Calculated properties

Calculations on M'-YTaO4 [P2/c] (+1% biaxial strain in the (100) plane) with PBEsol (remark: doubtful) yield a me* of 1.74 m_e.
With PBEsol, we obtain for Sr₂TiPbO₆ [No. 225] a me* of 0.38 m_e.
With r2SCAN, we obtain for MgZn₂Te₃ [No. 186] a me* of 0.14 m_e.
Calculations on β-TaNO [P21/c] (-3.6% uniaxial strain along [001], other dimensions held) with PBE yield a me* of 0.84 m_e.
With PBE, we obtain for Ge2ZrTiO8 [P2] (+1.5% biaxial strain in the (001) plane, other dimensions held) a me* of 1.85 m_e.
Calculations on AlB₇As₈ [No. 42] with rev-vdW-DF2 yield a me* of 0.29 m_e.
With PBE, we obtain for WMoSe₂Te₂ [No. 187] a me* of 0.69 m_e.
Calculations on TiSnS₄ [No. 164] with LDA (VWN) (remark: doubtful: the gap is so narrow that the bands may be inverted) yield a me* of 0.62 m_e.
Calculations on In2GaAlN4 [Pm] with r2SCAN yield a me* of 0.14 m_e.
Calculations on scandium(III) selenide (Sc₂Se₃) [No. 62] ((100) in-plane biaxial strain of +2%, no out-of-plane cell relaxation) with PBE yield a me* of 0.75 m_e.
Calculations on wurtzite cadmium selenide [No. 186] with PBE+D3(BJ) yield a me* of 0.06 m_e. Experiment gives it an electron mass of 0.13 m_e (wurtzite, 300 K).
With vdW-DF-cx, we obtain for Mo₂S₃Te [No. 44] (remark: doubtful: the gap is so narrow that the bands may be inverted) a me* of 0.63 m_e.